Calculated properties

According to DFT-r2SCAN, the (100) surface of Mg-La-Pd-Al compound MgLaPd2Al (space group P4/nmm, #129) (8.5-Å-thick slab) has a mean NN distance of 2.657 Å, a film thickness t from the outermost nuclear positions of 6.806 Å and a shortest interatomic distance d_min of 2.469 Å.